DFT results

- SiCl<sub>2</sub>F<sub>2</sub>(ads) on Si-terminated WSi<sub>2</sub>(112), tetragonal phase: rev-vdW-DF2 (remark: this method missed its lab check) adsorption energy (negative if bound) -0.33 eV, formation energy (against HF(g), SiH4(g), HCl(g) and H2(g)) -4.46 eV